- fluorite-type cobalt disilicide (space group Fm-3m, #225), -0.5% [111] uniaxial strain: PBE density of states within about 0.2 eV of the Fermi level 0.349 states/eV per atom, mean Fermi velocity 7.393 10⁵ m/s, energy relative to the unstrained cell 0.240 meV/atom, uniaxial stress, positive in tension -1.203 GPa
- AlMoN2 (space group P6_3/mmc, #194): PBE density of states within about 0.2 eV of the Fermi level 0.308 states/eV per atom
- Sn7Si (space group Cm, #8), ε_biax = -1.5% in the (001) plane: r²SCAN+D3(BJ) density of states within about 0.2 eV of the Fermi level 0.039 states/eV per atom
- CoFe (space group I41/amd): LDA density of states within about 0.2 eV of the Fermi level 1.565 states/eV per atom, mean Fermi velocity 2.166 10⁵ m/s, spin polarisation near the Fermi level -9.93 %, largest spin moment on one atom 2.325 μB; vs measured: CoFe (CuZn type, Pm-3m): ordered moment 3 μB (for Fe, ordered state)
- niobium(III) nitride (NbN) (space group Fm-3m, #225): SCAN (remark: doubtful) density of states within about 0.2 eV of the Fermi level 0.424 states/eV per atom
- CaZn2AsBi (space group P3m1, #156): PW91 density of states within about 0.2 eV of the Fermi level 0.074 states/eV per atom
- NbTaCSi (space group P4/mmm): LDA (VWN) density of states within about 0.2 eV of the Fermi level 0.517 states/eV per atom, mean Fermi velocity 5.928 10⁵ m/s
- A15 vanadium-gallium, +5.4% [001]/[110] shear strain: RPBE density of states within about 0.2 eV of the Fermi level 1.703 states/eV per atom, largest spin moment on one atom 0.000 μB
- Sr2TiRuO6 (space group I4/m, #87), (001) biaxial strain, ε∥ = +2.4%, ε⊥ = 0: PBE density of states within about 0.2 eV of the Fermi level 0.242 states/eV per atom, spin polarisation near the Fermi level -90.05 %, largest spin moment on one atom 1.077 μB, energy relative to the unstrained cell 15.58 meV/atom, mean in-plane stress, positive in tension 8.301 GPa
- CoNi2Si6 (space group P-3m1, #164), ε_biax = +1% in the (0001) plane: PBEsol density of states within about 0.2 eV of the Fermi level 0.200 states/eV per atom
- HfWTi2Si4 (space group Pm, #6), -0.8% [100] uniaxial strain: PBE density of states within about 0.2 eV of the Fermi level 0.553 states/eV per atom
- La2PdNiGa4 (space group Amm2, #38), -0.5% [010] uniaxial strain: revPBE density of states within about 0.2 eV of the Fermi level 0.682 states/eV per atom, energy relative to the unstrained cell 0.146 meV/atom, uniaxial stress, positive in tension -0.608 GPa
- PtPdSi2 (space group Pmn2_1, #31), ε_biax = +2% in the (010) plane: r²SCAN density of states within about 0.2 eV of the Fermi level 0.267 states/eV per atom, mean in-plane stress, positive in tension 5.929 GPa
- In4GaBi5 (space group R3m, #160): PBE+D3(BJ) (remark: doubtful) density of states within about 0.2 eV of the Fermi level 0.109 states/eV per atom
- Hf2VPtSi4 (space group Pm, #6): SCAN density of states within about 0.2 eV of the Fermi level 0.509 states/eV per atom
- FePtNi2 (space group Pmmm, #47), ε_biax = +1.6% in the (001) plane: PBEsol density of states within about 0.2 eV of the Fermi level 1.162 states/eV per atom, mean Fermi velocity 2.485 10⁵ m/s, spin polarisation near the Fermi level -59.24 %, largest spin moment on one atom 2.849 μB, energy relative to the unstrained cell 6.579 meV/atom, mean in-plane stress, positive in tension 5.347 GPa
- RhCuAl4 (space group P4/mmm, #123), 2.5 GPa: TPSS density of states within about 0.2 eV of the Fermi level 0.459 states/eV per atom
- TaW (space group Cmmm, #65): r²SCAN density of states within about 0.2 eV of the Fermi level 0.733 states/eV per atom, mean Fermi velocity 6.474 10⁵ m/s
- Cu2NiSn (space group F-43m): LDA density of states within about 0.2 eV of the Fermi level 0.356 states/eV per atom, mean Fermi velocity 8.964 10⁵ m/s
- Pt2GeSi (space group P4/mmm, #123): r²SCAN density of states within about 0.2 eV of the Fermi level 0.393 states/eV per atom, mean Fermi velocity 8.496 10⁵ m/s
- Hf2P (space group P-62m), +3% biaxial strain in the (0001) plane: LDA density of states within about 0.2 eV of the Fermi level 0.905 states/eV per atom
- β-brass (CuZn) (space group Pm-3m): PBEsol density of states within about 0.2 eV of the Fermi level 0.253 states/eV per atom, mean Fermi velocity 12.81 10⁵ m/s, Drude plasma energy (mean over directions) 9.592 eV, resistivity times mean free path, ρλ (mean over directions) 7.230 10⁻¹⁶ Ω m²
- Hf2ZrVN4 (space group Pmm2), on the lattice of Hf2ZrTiN4: PBE density of states within about 0.2 eV of the Fermi level 0.464 states/eV per atom
- Heusler CrFe2Al: PBEsol density of states within about 0.2 eV of the Fermi level 1.031 states/eV per atom, mean Fermi velocity 1.254 10⁵ m/s, spin polarisation near the Fermi level 81.95 %, largest spin moment on one atom 0.897 μB